Calculated properties

HSE predicts that potassium thallium oxide (KTlO₂) in R3̄m has a calculated largest energy gap near the Fermi level of 2.114 eV and a calculated electronic gap between occupied and empty levels of 2.114 eV. GGA-PBEsol gives an Ag-on-Ni substitution (AgNi) in intermetallic FePt₂Ni in P4/mmm (1 in 8) an a of 3.826 Å, a lattice parameter c of 3.661 Å, an average distance from the impurity site to the 12 nearest atoms of 2.723 Å and a relative change in volume per atom of 1.486 %. mBEEF predicts that the intermetallic Mg₃Y₃Pt₂Al (101̄0) surface in P6̄2m (12.9 Å film) (remark: doubtful) has a N(E) within ~0.2 eV of E_F of 0.720 states/eV per atom. GGA-PBEsol gives intermetallic ZrPtGa in P6̄2m a N(E) within ~0.4 eV of E_F of 0.357 states/eV per atom.